Computed values

the gas-phase abstraction Ti(N(CH3)2)2Cl2 + H → Ti(CH3NCH2)(N(CH3)2)Cl2 + H2 was studied in ωB97M-V//ωB97X-D3(BJ) (remark: this method missed its lab check on activation energies), where its H(TS) − H(separated reactants) at 298 K on the doublet (S = 1/2) surface equals 17.7 kJ/mol.
Within r2SCAN-D4//ωB97X-D3(BJ) (ωB97X-V for some structures), the gas-phase silylation Ni(tmeda)Cl2 + SiHCl3 → Ni(SiCl3)(tmeda)Cl + HCl (tmeda: tetramethylethylenediamine) (remark: not checked against measurements) is found to have an enthalpy of activation at 298 K (triplet pathway, from separated reactants) of 99.2 kJ/mol.
Within CCSD(T)//ωB97X-D3(BJ), the gas-phase protolysis TaCl5 + PH3 → Ta(PH2)Cl4 + HCl (remark: the same calculation in ωB97M-V missed its lab check on activation energies; its basis overbinds saddles with such heavy atoms, so the barrier is probably too low) is found to have an activation enthalpy at 298 K relative to the separated reactants on the singlet surface of 90.2 kJ/mol.
Within CCSD(T)//ωB97X-D3(BJ), the gas-phase ligand exchange SiH3Br + AlH3 → SiH4 + AlH2Br (remark: not checked against measurements; its basis overbinds saddles with such heavy atoms, so the barrier is probably too low) is found to have an activation enthalpy at 298 K relative to the separated reactants on the singlet surface of 5.5 kJ/mol.
the gas-phase silylation reaction Sc(N(CH$_3$)$_2$)3 + SiH$_4$ → Sc(N(CH$_3$)$_2$)2(SiH$_3$) + HN(CH$_3$)$_2$ was studied in ωB97M-V//ωB97X-D3(BJ) (remark: not checked against measurements; the saddle lies below the separated products), where its activation enthalpy at 298 K relative to the separated reactants on the singlet surface equals 51.1 kJ/mol.
Within r2SCAN-D4//ωB97X-D3(BJ), the gas-phase ligand exchange Ti(N(CH3)2)3Cp + AlCl3 → Ti(N(CH3)2)2CpCl + Al(N(CH3)2)Cl2 (remark: not checked against measurements; the saddle lies below the separated products) is found to have an activation enthalpy at 298 K relative to the separated reactants on the singlet surface of -124.2 kJ/mol.
Within ωB97M-V//ωB97X-D3(BJ), the silylation Co(acac)2 + SiHCl$_3$ → Co(SiCl$_3$)(acac) + acacH in the gas phase (Hacac: acetylacetone (enol), acac: acetylacetonate) (remark: not checked against measurements; the saddle lies below the separated products) is found to have an enthalpy of activation at 298 K relative to the separated reactants on the quartet path of 134.8 kJ/mol.
Within CCSD(T)//ωB97X-D3(BJ), the gas-phase protolysis SiF3I + HI → SiF2I2 + HF (remark: the same calculation in ωB97M-V missed its lab check on activation energies; its basis overbinds saddles with such heavy atoms, so the barrier is probably too low) is found to have an activation enthalpy at 298 K relative to the separated reactants on the singlet surface of 186.0 kJ/mol.
the gas-phase protolysis Cu(P(CH3)3)(acac) + HCl → Cu(P(CH3)3)Cl + Hacac (Hacac: acetylacetone (enol), acac: acetylacetonate) was studied in PBE0-D3(BJ)//ωB97X-D3(BJ) (remark: the same calculation in ωB97M-V missed its lab check on activation energies), where its activation enthalpy at 298 K relative to the separated reactants on the singlet surface equals -39.3 kJ/mol.
the gas-phase oxygen transfer WCp2 + N2O → WOCp2 + N2 was studied in r2SCAN-D4//ωB97X-D3(BJ) (remark: the same calculation in ωB97M-V missed its lab check on activation energies; spin-contaminated; strong spin-orbit coupling is left out; a far lower saddle may exist), where its activation enthalpy at 298 K relative to the separated reactants on the singlet surface equals 44.9 kJ/mol.
Within PW6B95-D3(BJ)//ωB97X-D3(BJ), the gas-phase protolysis RuHCl3 + H2 → RuH2Cl2 + HCl (remark: the same calculation in ωB97M-V missed its lab check on activation energies; a ground state's spin is unsure) is found to have an activation enthalpy at 298 K relative to the separated reactants on the singlet surface of 69.1 kJ/mol.
Within CCSD(T)//ωB97X-D3(BJ), the homogeneous gas-phase protolytic reaction between AlH(CH$_3$O)(CH$_3$) and CH$_3$OH producing AlH(CH$_3$O)$_2$ and CH$_4$ (remark: the same calculation in ωB97M-V missed its lab check on activation energies) is found to have an activation enthalpy at 298 K relative to the separated reactants on the singlet surface of -10.8 kJ/mol.
Within ωB97M-V//ωB97X-D3(BJ), the gas-phase protolysis Pt(CH3)2(NH2)Cp + NH3 → Pt(CH3)(NH2)2Cp + CH4 (remark: this method missed its lab check on activation energies) is found to have an activation enthalpy at 298 K relative to the separated reactants on the singlet surface of 172.7 kJ/mol.
Within r2SCAN-D4//ωB97X-D3(BJ), the gas-phase protolysis Ni(EtCp)2 + HI → Ni(EtCp)I + EtCpH (EtCpH: 1-ethylcyclopentadiene) (remark: the same calculation in ωB97M-V missed its lab check on activation energies) is found to have an enthalpy of activation at 298 K (triplet pathway, from separated reactants) of 22.8 kJ/mol.
the gas-phase reaction AlCl2F + HF → AlClF2 + HCl was studied in r2SCAN-D4//ωB97X-D3(BJ) (remark: the same calculation in ωB97M-V missed its lab check on activation energies; the saddle lies below the separated products), where its activation enthalpy at 298 K relative to the separated reactants on the singlet surface equals -62.1 kJ/mol.
Within PW6B95-D3(BJ)//ωB97X-D3(BJ) (ωB97X-V for some structures), Ru(C$_6$H$_6$) + HF → RuH(C$_6$H$_6$)F (gas phase, oxidative addition) (remark: the same calculation in ωB97M-V missed its lab check on activation energies) is found to have an enthalpy of activation at 298 K (triplet pathway, from separated reactants) of 33.8 kJ/mol.
Within PBE0-D3(BJ)//ωB97X-D3(BJ), the gas-phase abstraction Sc(MeCp)3 + CH3 → Sc(cyclo[C(CH2)CHCHCHCH])(MeCp)2 + CH4 (remark: the same calculation in ωB97M-V missed its lab check on activation energies) is found to have a H(TS) − H(separated reactants) at 298 K on the doublet (S = 1/2) surface of 21.7 kJ/mol.
the gas-phase abstraction Ta(CH3)3Cl2 + NH2 → Ta(CH2)(CH3)2Cl2 + NH3 was studied in r2SCAN-D4//ωB97X-D3(BJ) (remark: the same calculation in ωB97M-V missed its lab check on activation energies), where its H(TS) − H(separated reactants) at 298 K on the doublet (S = 1/2) surface equals 4.1 kJ/mol.
the gas-phase protolysis W(CH3)6 + HCl → W(CH3)5Cl + CH4 was studied in PBE0-D3(BJ)//ωB97X-D3(BJ) (remark: the same calculation in ωB97M-V missed its lab check on activation energies), where its activation enthalpy at 298 K relative to the separated reactants on the singlet surface equals 25.8 kJ/mol.
the gas-phase ligand exchange Ru(acac)2(CO)2 + SiH(CH3)3 → RuH(acac)(CO)2 + Si(CH3)3(OC(CH3)(CHC(CH3)(O))) (acac: acetylacetonate) was studied in ωB97M-V//ωB97X-D3(BJ) (remark: not checked against measurements; part of the path wasn't followed, so the barrier may be higher), where its activation enthalpy at 298 K relative to the separated reactants on the singlet surface equals 71.1 kJ/mol.
Within r2SCAN-D4//ωB97X-D3(BJ), the oxidative addition of SiH$_2$Cl$_2$ to Rh(acac)(cod) in the gas phase, giving Rh(SiH$_2$Cl)(acac)(cod)Cl (acac: acetylacetonate, cod: 1,5-cyclooctadiene) (remark: the same calculation in ωB97M-V missed its lab check on activation energies; a lower saddle may exist) is found to have an activation enthalpy at 298 K relative to the separated reactants on the singlet surface of 63.0 kJ/mol.
the gas-phase oxidative addition Ru(chd)(CO)2 + HF → RuH(chd)F(CO)2 (chd: 1,3-cyclohexadiene) was studied in r2SCAN-D4//ωB97X-D3(BJ) (remark: the same calculation in ωB97M-V missed its lab check on activation energies), where its activation enthalpy at 298 K relative to the separated reactants on the singlet surface equals 67.3 kJ/mol.
gas-phase Al(CH$_3$CH(CH$_3$)O)(CH$_3$)(OH) + H$_2$O → Al(CH$_3$CH(CH$_3$)O)(OH)$_2$ + CH$_4$ was studied in ωB97M-V//ωB97X-D3(BJ) (remark: this method missed its lab check on activation energies), where its activation enthalpy at 298 K relative to the separated reactants on the singlet surface equals -3.1 kJ/mol.
the gas-phase reaction Ru(dmbd)(CO)2 + Si(CH3)(OSiH3)3 → Ru(Si(OSiH3)3)(dmbd)(CH3)(CO)2 (second reactant: a molecular model of a methyl; surface modeled: a low-k organosilicate; dmbd: 2,3-dimethylbutadiene) was studied in ωB97M-V//ωB97X-D3(BJ) (remark: not checked against measurements; part of the path wasn't followed, so the barrier may be higher), where its activation enthalpy at 298 K relative to the separated reactants on the singlet surface equals 25.4 kJ/mol.